Computed values

crystal  symmetry  theory  result
ScNi3  R-3m  DFT-r2SCAN  mean Bader charge (Sc) 1.57 e; mean Bader charge (Ni) -0.52 e
BaNi2Sb2  P21/m  DFT-r2SCAN  permittivity at 633 nm (ε1) -1.3; permittivity at 633 nm (ε2) 8.1